compound & space group & case & functional & result & experiment \\
\hline
tetragonal Tb$_{2}$Hf$_{2}$O$_{5}$Se$_{2}$ & I4/mmm & - & r2SCAN & D$_{calc}$ 7.99 g/cm^3; energy relative to the most stable decomposition products 21 meV atom⁻¹ & - \\
BeInGaSe4 & I-4 & - & r2SCAN & D$_{calc}$ 5.02 g/cm^3; energy relative to the most stable decomposition products 2 meV atom⁻¹; atomisation energy per atom 3.51 eV/atom & - \\
hexagonal lanthanum oxysulfide & - & - & r²SCAN+rVV10 & D$_{calc}$ 5.77 g/cm^3; energy relative to the most stable decomposition products -117 meV atom⁻¹; atomisation energy per atom 6.95 eV/atom & density = 5.73 g/cm³ \\
tetragonal Ni$_{4}$Ir & I4/m & - & r2SCAN & D$_{calc}$ 12.43 g/cm^3; energy relative to the most stable decomposition products 13 meV atom⁻¹; atomisation energy per atom 5.14 eV/atom; density of states at the Fermi energy 1.25 per eV per atom & - \\
triclinic KSb$_{2}$Se$_{4}$ & P$\bar{1}$ & - & r²SCAN+rVV10 & D$_{calc}$ 4.87 g/cm^3; energy relative to the most stable decomposition products -3 meV atom⁻¹; atomisation energy per atom 3.05 eV/atom & - \\
orthorhombic V$_{3}$Cr$_{2}$B$_{6}$ & Cmmm & - & r2SCAN & D$_{calc}$ 5.82 g/cm^3; energy relative to the most stable decomposition products 16 meV atom⁻¹; atomisation energy per atom 5.98 eV/atom; density of states at the Fermi energy 0.50 per eV per atom & - \\
rhombohedral Cu$_{3}$TaSe$_{3}$S & R3m & - & r²SCAN+D4 & D$_{calc}$ 6.11 g/cm^3; energy relative to the most stable decomposition products -1 meV atom⁻¹ & - \\
zinc blende beryllium oxide & - & - & r2SCAN & D$_{calc}$ 3.02 g/cm^3; energy relative to the most stable decomposition products 7 meV atom⁻¹; atomisation energy per atom 6.27 eV/atom & BeO (P63mc): density = 3 g/cm³ (fiber), cohesive energy = 6.07 eV per atom \\
tetragonal Cd$_{2}$PbSiP$_{4}$ & I$\bar{4}$ & - & r2SCAN & D$_{calc}$ 5.04 g/cm^3; energy relative to the most stable decomposition products 88 meV atom⁻¹ & - \\
B2Co3Sm & P6/mmm & - & PBEsol & D$_{calc}$ 8.98 g/cm^3; energy relative to the most stable decomposition products -4 meV atom⁻¹; density of states at the Fermi energy 0.52 per eV per atom & - \\
HgCrO4 & Cmcm & - & r2SCAN & D$_{calc}$ 5.84 g/cm^3; energy relative to the most stable decomposition products -20 meV atom⁻¹; atomisation energy per atom 3.87 eV/atom & HgCrO4 (monoclinic): density = 6.06 g/cm³ (298 K) \\
MgZr4C3 & P63/mmc & no spin & r2SCAN & D$_{calc}$ 5.45 g/cm^3; atomisation energy per atom 6.70 eV/atom; density of states at the Fermi energy 0.323 per eV per atom & - \\
monoclinic Cu$_{2}$CdSiTeSe$_{3}$ & Cm & - & r2SCAN & D$_{calc}$ 5.53 g/cm^3; energy relative to the most stable decomposition products 21 meV atom⁻¹; atomisation energy per atom 3.32 eV/atom & - \\
CuMgInTe3 & Cm & - & r2SCAN & D$_{calc}$ 5.14 g/cm^3; energy relative to the most stable decomposition products 25 meV atom⁻¹; atomisation energy per atom 3.04 eV/atom & - \\
tetragonal BaMg$_{2}$In$_{2}$ & I4/mmm & - & r²SCAN+rVV10 & D$_{calc}$ 4.68 g/cm^3; energy relative to the most stable decomposition products -22 meV atom⁻¹; atomisation energy per atom 2.64 eV/atom; density of states at the Fermi energy 0.43 per eV per atom & - \\
CrB-type vanadium monoboride & - & - & r2SCAN & D$_{calc}$ 5.72 g/cm^3; energy relative to the most stable decomposition products -56 meV atom⁻¹; atomisation energy per atom 6.33 eV/atom; density of states at the Fermi energy 0.28 per eV per atom & density = 5.6 g/cm³ \\
Th4GeAs3 & Pm-3m & - & r²SCAN+rVV10 & D$_{calc}$ 9.36 g/cm^3; energy relative to the most stable decomposition products -3 meV atom⁻¹; atomisation energy per atom 6.25 eV/atom; density of states at the Fermi energy 0.50 per eV per atom & - \\
orthorhombic RaTeO$_{4}$ & Pbcn & - & r2SCAN & D$_{calc}$ 6.40 g/cm^3; energy relative to the most stable decomposition products -47 meV atom⁻¹; atomisation energy per atom 4.41 eV/atom & - \\
orthorhombic AuTa$_{3}$O$_{8}$ & Ibam & - & r2SCAN & D$_{calc}$ 10.78 g/cm^3; energy relative to the most stable decomposition products 135 meV atom⁻¹; atomisation energy per atom 6.75 eV/atom & - \\
trigonal Zn$_{3}$In$_{2}$S$_{6}$ & P3m1 & - & r²SCAN+rVV10 & D$_{calc}$ 4.38 g/cm^3; energy relative to the most stable decomposition products 78 meV atom⁻¹; atomisation energy per atom 3.43 eV/atom & Zn3In2S6 (hexagonal): density = 4.31 g/cm³ (calculated from lattice parameters) \\
orthorhombic TaFeB$_{3}$ & Cmcm & - & r2SCAN & D$_{calc}$ 10.22 g/cm^3; energy relative to the most stable decomposition products 37 meV atom⁻¹; atomisation energy per atom 6.77 eV/atom; density of states at the Fermi energy 0.29 per eV per atom & - \\
monoclinic Li$_{11}$ZrAs$_{5}$ & Cm & - & r2SCAN & D$_{calc}$ 3.04 g/cm^3; energy relative to the most stable decomposition products 28 meV atom⁻¹; atomisation energy per atom 3.06 eV/atom & - \\
cubic Sc$_{4}$Ge$_{3}$ & I$\bar{4}$3d & - & HSE06 & D$_{calc}$ 4.69 g/cm^3; energy relative to the most stable decomposition products -4 meV atom⁻¹ & - \\
triclinic PdVO$_{3}$ & P$\bar{1}$ & - & r²SCAN+U & D$_{calc}$ 5.95 g/cm^3; energy relative to the most stable decomposition products 109 meV atom⁻¹ & - \\
orthorhombic GdTe$_{2}$ (gadolinium ditelluride) & Immm & - & r2SCAN & D$_{calc}$ 7.22 g/cm^3; energy relative to the most stable decomposition products 24 meV atom⁻¹; atomisation energy per atom 4.22 eV/atom; density of states at the Fermi energy 0.32 per eV per atom & - \\
tetragonal CeCdV$_{2}$O$_{8}$ & I$\bar{4}$m2 & - & r²SCAN+U & D$_{calc}$ 4.94 g/cm^3; energy relative to the most stable decomposition products -9 meV atom⁻¹ & - \\
monoclinic Co$_{5}$Pt & C2/m & - & r2SCAN & D$_{calc}$ 11.55 g/cm^3; energy relative to the most stable decomposition products 47 meV atom⁻¹; atomisation energy per atom 4.92 eV/atom; density of states at the Fermi energy 0.79 per eV per atom & - \\
rhombohedral HfTiC$_{2}$ & R$\bar{3}$m & - & r2SCAN & D$_{calc}$ 9.16 g/cm^3; energy relative to the most stable decomposition products 48 meV atom⁻¹; atomisation energy per atom 7.57 eV/atom; density of states at the Fermi energy 0.12 per eV per atom & - \\
tetragonal Ta$_{3}$Ir$_{4}$Al & P4/mmm & - & r2SCAN & D$_{calc}$ 18.09 g/cm^3; energy relative to the most stable decomposition products 8 meV atom⁻¹; atomisation energy per atom 7.76 eV/atom; density of states at the Fermi energy 0.25 per eV per atom & - \\
rhombohedral Ti$_{3}$NbC$_{4}$ & R$\bar{3}$m & - & r2SCAN & D$_{calc}$ 5.66 g/cm^3; energy relative to the most stable decomposition products 13 meV atom⁻¹; atomisation energy per atom 7.28 eV/atom; density of states at the Fermi energy 0.24 per eV per atom & - \\
triclinic Pb$_{2}$B$_{2}$O$_{5}$ & P1 & - & r²SCAN+rVV10 & D$_{calc}$ 7.21 g/cm^3; energy relative to the most stable decomposition products -9 meV atom⁻¹; atomisation energy per atom 5.72 eV/atom & - \\
trigonal LaGaTeO$_{6}$ & P$\bar{3}$1c & - & r2SCAN & D$_{calc}$ 5.96 g/cm^3; energy relative to the most stable decomposition products -32 meV atom⁻¹; atomisation energy per atom 5.14 eV/atom & - \\